| formula | case | functional | remark | result |
|---|---|---|---|---|
| initially bare cubic TaN(100), after replacing 2.6 N per nm² by O | removal of one surface atom as NO(g), 0.77 nm^2 surface supercell | RPBE//r2SCAN+rVV10 | not checked against measurements; a rebuilt layer, which a real surface needn't reach; an upper bound; r2SCAN+rVV10's magnetism here may be an artefact; the starting surface has a lower form | removal energy at the easiest site found, with any ligands taken from the surface 6.60 eV |
| α-quartz SiO2 | Nb_Si, total spin moment of 2 μB in the -1 charge state and 1 μB in the -2 charge state | HSE06 | a lower electronic state was found; one vibration describes it poorly; from an extrapolated curve; such barriers missed their lab check, and real ones can be far lower | Marcus barrier height for electron trapping at the defect with charge -1 0.57 eV; nonradiative hole capture barrier in the Marcus approximation, charge state -2 before capture 1.19 eV |
| reaction Al(CH3CH(CH2)CH3)* + H* → Al* + CH3CH(CH3)CH3* on Al-terminated θ-CuAl2(001) | - | harmonic transition-state theory on rev-vdW-DF2 | this method missed its lab check on barriers; a lower minimum lies just before the saddle | log10 of the forward rate constant in s⁻¹ at 200 °C, per site at unit coverages -1.3; log10 of the forward rate constant in s⁻¹ at 300 °C, per site at unit coverages 1.1; log10 of the forward rate constant in s⁻¹ at 400 °C, per site at unit coverages 2.8 |
| reaction Ru(C2H5)Cp(CO)* → Ru(C2H5)(Cp)* + CO* on Ru(0001) | - | optB88-vdW//rev-vdW-DF2 | this method puts whole depositions too far uphill | ΔEr (each adsorbed species calculated separately) -0.18 eV |
| gaseous SnH2(vinyl)⁻ | anion of: dihydrido(vinyl)tin | ωB97M-V//ωB97X-D3(BJ) | - | ground-state spin multiplicity (2S + 1) 1 |
| isolated Cl adatom on the bare AlN(10-10) surface | - | transition-state theory on rev-vdW-DF2 with r2SCAN+rVV10's prefactor | the same calculation in r2SCAN+rVV10 missed its lab check on barriers | site-to-site jump frequency per path along the second-easiest direction at 25 °C 2.5e-13 s⁻¹; site-to-site jump frequency per path along the second-easiest direction at 100 °C 3.1e-08 s⁻¹; site-to-site jump frequency per path along the second-easiest direction at 250 °C 0.020 s⁻¹; site-to-site jump frequency per path along the second-easiest direction at 400 °C 33 s⁻¹ |
| unsupported (001) nanosheet comprising 6 cationic layers of orthorhombic Pbcn-Hf0.5Zr0.5O2 | indexed with a = 5.0 Å, b = 5.7 Å, c = 5.2 Å, alternating Hf/Zr layers, coverage of 1 H2O per 28 Å² surface cell on each side | HSE06 on r2SCAN+rVV10 geometries | not checked against measurements | relative energy ΔE taking the bulk m-phase (P21/c) and isolated H2O at 0 K as zero 277.5 meV per cation; parent-crystal ΔE vs. bulk monoclinic (P21/c) 84.5 meV per cation |
| gaseous Sb(NMe2)3 | name: tris(dimethylamido)antimony | ωB97X-D3(BJ) | - | q_Hirshfeld(Sb) 0.45 e; stockholder (Hirshfeld) charge on each dimethylamido ligand -0.15 e |